amorphous La0.8Ta0.2O1.7 on GaN / r2SCAN with hybrid band edges (remark: a learned potential made the glass) / valence band offset (barrier for holes) 0.531 eV
platinum(111)/1L bismuth oxybromide contact / r2SCAN+rVV10 with HSE06 band edges (remark: this method failed a lab check: a barrier's change between two contacts, against spectra) / p-SBH 2.952 eV